Computed values

PBE0-D3(BJ)//ωB97X-D3(BJ) run on gaseous CrO2H(NMe2), name: (dimethylamido)hydridodioxochromium (remark: not checked against measurements; the double hybrid and the other functionals disagree) finished: adiabatic ionization energy (rearranged cation) = 6.56 eV, VEA = 1.48 eV, electron affinity (adiabatic) = 2.10 eV, vertical detachment energy (VDE) of the anion = 2.87 eV
CCSD(T)//ωB97X-D3(BJ) run on gaseous SbH2(OtBu), name: (tert-butoxo)dihydridoantimony (remark: not checked against measurements; the ion is at best metastable) finished: adiabatic IE = 8.65 eV